V segregated at the Σ9 (114)[1-10] symmetric tilt grain boundary in bcc Mo, substitutional at the most compressed Mo site, one solute per 0.84 nm² by r²SCAN (remark: this method missed its lab check) → segregation energy ΔE_seg from a bulk Mo substitutional site (negative if bound) -0.12 eV